First-principles data

- HfZr3O8 [I-42m], -1.5% biaxial strain in the (110) plane: PBEsol calculated direct band gap 4.048 eV
- gamma-CuCl: PBE (remark: doubtful) Poisson's ratio (Voigt–Reuss–Hill average) 0.402, polycrystalline P-wave velocity 3.925 km s⁻¹; vs experimental value: Poisson's ratio 0.396 (zincblende, Hill average from single-crystal stiffnesses, ultrasonic pulse), longitudinal speed of sound 3.512 km/s (zincblende, Hill average from single-crystal stiffnesses, ultrasonic pulse)
- Br1 Mg2 P1 [R3m, #160]: RPBE electron effective mass 0.22 mₑ
- Fe1 Ir1 Ni2 [P-3m1, #164]: PBE V/N 12.4 Å³ per atom
- N2 Sr1 [I4/mmm, #139], at the lattice parameters of CaN2: r2SCAN (remark: without LO-TO splitting) maximum zone-center phonon frequency (no LO-TO splitting) 1686 cm-1
- SiGe [R-3m], on the lattice of SiSn: PBEsol density of states within about 0.2 eV of the Fermi energy 0.049 states/eV per atom, arithmetic mean of the Voigt and Reuss shear moduli 37.89 GPa, Young's modulus (Voigt–Reuss–Hill average) 71.88 GPa, c11 81.09 GPa, c12 1.35 GPa, c13 -7.78 GPa
- K4 O4 Sn1 [P-1, #2], -1% (001) biaxial strain: HSE06@PBE calculated direct band gap 4.179 eV
- C1 Nb1 Si1 Ti1 [R3m, #160], P = 6 GPa: PBE density of states within about 0.2 eV of the Fermi energy 0.584 states/eV per atom, average vF 4.243 10⁵ m/s